First-principles data

r²SCAN shifted to the HSE06 gap run on AuInO2 (P6_3/mmc) finished: calculated E_onset − E_g = 2.34 eV, direct optical absorption onset E_onset at 10 μm⁻¹ = 4.21 eV, direct-transition absorption coefficient α(589 nm) = 0.00 per μm, ideal solar cell efficiency η (thickness L = 0.5 μm, direct absorption) = 1.2 %
DFT-r2SCAN run on WMo4Cr (P4/mmm) finished: resistivity–mean free path product along the worst axis = 9.52 ×10⁻¹⁶ Ω m², spin polarization of the current = -32 %
r²SCAN+rVV10 run on ScTe3 (P21/m) finished: mean Bader atomic volume of scandium = 11.7 Å³, mean Bader atomic volume of tellurium = 36.0 Å³
r²SCAN+U run on Li4PdPuO6 (C2) finished: average Bader charge of Li = 0.90 e, average Bader charge of Pd = 1.34 e, average Bader charge of Pu = 2.33 e, average Bader charge of O = -1.21 e
DFT-r2SCAN run on La4Ni2Ru (I-42d) finished: incompressibility = 51 GPa
r²SCAN shifted to the HSE06 gap run on Li3LaAs2 (P-3m1) finished: ordinary refractive index at 589 nm = 3.79, refractive index along the c axis at 589 nm = 3.63
DFT-r2SCAN run on Ti3Pd7 (C2/m) finished: electron occupation of the 3d subshell per titanium atom = 2.7, band center ε_3d − E_F of occupied Ti states = -2.48 eV, electron occupation of the 4d subshell per palladium atom = 9.3, band center ε_4d − E_F of occupied Pd states = -3.64 eV
DFT-r2SCAN run on MgCuZn11 (C2/m) finished: stiffness matrix element C11 = 92.7 GPa, stiffness matrix element C12 = 78.7 GPa, stiffness matrix element C13 = 78.2 GPa, stiffness matrix element C22 = 116 GPa, stiffness matrix element C23 = 84.9 GPa, stiffness matrix element C33 = 117 GPa
r²SCAN+U+rVV10 run on Li2PbMnI6 (R3) finished: m* of holes parallel to the (001) plane = 1.6 m_0, hole effective mass along the c axis = 3.2 m_0
r²SCAN + SOC run on ZrBr4 (C2/c) finished: spin splitting of the valence band = 0.00 meV, coefficient α of the SOC-induced valence-band spin splitting = 0.00 eV Å, spin splitting of the conduction band = 0.00 meV, linear spin-splitting coefficient of the conduction band = 0.00 eV Å
r²SCAN + SOC run on LiZn(SO4)F (Pnma) finished: spin splitting of the valence band = 0.00 meV, coefficient α of the SOC-induced valence-band spin splitting = 0.00 eV Å, spin splitting of the conduction band = 0.00 meV, linear spin-splitting coefficient of the conduction band = 0.00 eV Å
r²SCAN+U run on KFeCr2O7(O2) (P2_1/m) finished: formation energy relative to the convex hull = 91 meV per atom, density = 2.91 g cm⁻³